Simulation summary

| Formula | Symmetry | Case | Functional | Remark | Average nearest-neighbor distance ⟨d_NN⟩ [Å] | Slab thickness between the outermost nuclei [Å] | Smallest interatomic separation [Å] |
|---|---|---|---|---|---|---|---|
| WCo5Pt6(010) | Cmmm | film 5.7 angstroms in thickness | r²SCAN | - | 2.655 | 3.780 | 2.635 |
| HfMn4As2(100) | P4_2/mnm | film 3.5 angstroms in thickness | GGA-PBEsol | doubtful | 2.454 | 2.970 | 2.319 |